Calculated properties

ScIrGe (Pnma), r2SCAN structure, axes b < a < c
functional: HSE06
remark: its Fermi surface is small, so slight doping could change this greatly
ρ₀λ product along a (constant mean free path approximation): 205 ×10⁻¹⁶ Ω m²
ρ₀λ product along b (constant mean free path approximation): 143 ×10⁻¹⁶ Ω m²
ρ₀λ product along c (constant mean free path approximation): 147 ×10⁻¹⁶ Ω m²
resistivity-mean free path product ρλ in the constant-λ approximation (from the orientationally averaged conductivity): 161 ×10⁻¹⁶ Ω m²

cleavage of the Si–N bond of the silicon nitride cluster model Si(OH)3-N(SiH3)2 by HF in aqueous solution, 3 additional explicit water molecules, 1 M etchant, associative mechanism
functional: r2SCAN-D4/SMD//B3LYP-D4
remark: this method missed its lab check
Gibbs free energy of the reactant complex relative to the separated reactants at 25 °C: 12.7 kJ/mol
ΔG_TS1 vs. isolated reactants (Si–F bond making plus 2 H transfers, T = 25 °C): 55.0 kJ/mol
Gibbs free energy at 25 °C of adduct intermediate Int1 referenced to the infinitely separated reactants: 33.4 kJ/mol
relative free energy of the second transition structure (H transfer) at 25 °C, with the sum of the isolated reactants set to zero: 50.7 kJ/mol
Gibbs free energy of the second intermediate (adduct) relative to the separated reactants at 25 °C: 16.1 kJ/mol
ΔG(TS3, Si–N cleavage) vs. separated reactants at 25 °C: 15.5 kJ/mol

hydroxylated (0001) surface of hexagonal La2O3 with 10.0 OH groups per nm², reaction O-H* + HfCl4 → O-HfCl3* + HCl (first ligand exchange), surface supercell of 1.20 nm²
functional: transition-state theory on r2SCAN+rVV10
remark: this method missed its lab check on barriers; a higher saddle may lie on the way; a lower path may exist; other bonds change too; the saddle may be that of another motion
lg(k/s⁻¹), adsorbed state → TS, at 100 °C: -13.8
lg(k/s⁻¹), adsorbed state → TS, at 200 °C: -8.2
lg(k/s⁻¹), adsorbed state → TS, at 300 °C: -4.5
lg(k/s⁻¹), adsorbed state → TS, at 400 °C: -1.9

two-layer SnS2 in antiparallel alignment with one layer translated half the way from AbC AcB to AbC BaC stacking, 4 GPa pressure applied perpendicular to the layers, first letter is the lowest site, anion sites in capitals
functional: r2SCAN+rVV10
remark: not checked against measurements
energy (enthalpy) with respect to AbC AcB stacking: 51.47 meV per unit cell
interlayer distance between facing atomic planes: 2.742 angstrom